DFT (r2SCAN) predicts that Ga3Al3P4As2 [Pmm2, no. 25] has a harmonic mean of the directional hole effective masses of 0.257 m0.
MS2 gives a 2D sheet of cadmium lead oxide (CdPbO2) (biaxial in-plane strain ε = -2%) a harmonic mean of the directional hole effective masses of 0.612 m0.
DFT (PBEsol) gives magnesium hafnium tin oxide (Mg2HfSnO6) [I4/m, no. 87] (remark: doubtful) a harmonic mean of the directional hole effective masses of 1.415 m0.
DFT (PBEsol) gives gamma-silicon nitride (+1.2% biaxial strain parallel to (001)) (remark: doubtful) a harmonic mean of the directional hole effective masses of 0.793 m0.
DFT (r2SCAN) predicts that tetragonal WO3 [P4/ncc] (remark: doubtful) has a harmonic mean of the directional hole effective masses of 1.764 m0.
optB86b-vdW gives B6N5As [R32, no. 155] a harmonic mean of the directional hole effective masses of 0.442 m0.
revPBE gives ordered CsGeCl1.5Br1.5 [Cm, no. 8] (under +2.25% shear between [001] and [010]) (remark: doubtful: the gap is so narrow that the bands may be inverted) a harmonic mean of the directional hole effective masses of 0.029 m0.
DFT (PBEsol) predicts that PbGeTi2O6 [P4/mmm, no. 123] (under an applied pressure of 20 GPa) has a harmonic mean of the directional hole effective masses of 0.367 m0.